Compound & Theory & Remark & Thermodynamic threshold (T = 0 K) [eV] \\
\hline
dissociative attachment process e + MnBr(CO)₅ → Br + Mn(CO)₅⁻ in the gas phase & ωB97M-V//ωB97X-D3(BJ) & not checked against measurements; far from the other functionals; the double hybrid and the other functionals disagree & 0.63 \\